DFT results

| compound | case | method | remark | quadrupole coupling C_Q of ¹⁷O [MHz] | field-gradient asymmetry η |
|---|---|---|---|---|---|
| amorphous InGaZnO4 of low density (5.24 g/cm³) | O atom (neighbours Zn at 1.98 Å (which has 4 O), Zn at 2.00 Å (5 O), In at 2.07 Å (5 O), In at 2.29 Å (4 O); 2.69 Å from the defect) at interstitial H (charge -1; as H on metal; nearest metals In at 1.8 Å, In at 2.9 Å, Zn at 3.3 Å, In at 3.4 Å and Zn at 3.5 Å) | r2SCAN | such values missed their lab check; a learned potential made the glass; usually not the lowest form at this charge; the sign means little, as η is near 1 | 2.67 | 0.98 |